Calculated properties

Co3NiSi8 (space group P-1), As substituting for Si (next to 2 Co and 2 Ni), 1 in 24 by DFT (LDA) → density of states within about 0.4 eV of the Fermi level 0.259 states/eV per atom
Ta2NbN3 (space group P-62c), Zr substituting for Ta (6-fold site), 1 in 12 by DFT (r2SCAN) → density of states within about 0.4 eV of the Fermi level 0.092 states/eV per atom
Ni3Sn2Sb2 (space group C2/m), (001) slab, film thickness 15.1 Å by DFT (LDA) → density of states within about 0.2 eV of the Fermi level 0.448 states/eV per atom
InGaS3 (space group C2/m), (001) surface, 14.0 Å film by DFT (PBEsol) → work function 5.64 eV
TaMoS3Se (space group P3m1), Sb-on-S substitution (Sb_S) (site 1 of 3), site fraction 1/12 by r2SCAN+rVV10 → density of states within about 0.4 eV of the Fermi level 0.313 states/eV per atom
ordered Al0.5Ga0.5P0.5As0.5 (space group Pm) by DFT (r2SCAN) (remark: doubtful: it includes the strain energy of another functional's geometry) → energy of mixing from Al2PAs and Ga2PAs in the Pmn21 structure 3.072 meV/atom
ordered GaIn0.5Al0.5O3 (space group Cm) by DFT (r2SCAN) → calculated band gap 3.03 eV
NaNO2 (space group Imm2), Zr substituting for Na, 1 in 8 by DFT (PBEsol) → lattice constant a 3.447 Å, lattice constant b 5.376 Å, lattice constant c 5.451 Å, mean distance from the doped site to its 7 nearest neighbours 2.201 Å, change in volume per atom -4.766 %